When substitutional N on an O site with added H near the amorphous HfO2/amorphous InGa3Zn2O8 interface (0.6 Å from interface 1 on the amorphous InGa3Zn2O8 side) is calculated with HISS (remark: one site in one model; shallow levels aren't counted; the passivant doesn't stay bonded at the defect; includes a wider rearrangement of the stack; a more oxidized form may be more stable), the stable charge with the Fermi level at the VBM of amorphous InGa3Zn2O8 is 6 e and the stable charge with the Fermi level at the CBM of amorphous InGa3Zn2O8 is 0.00 e.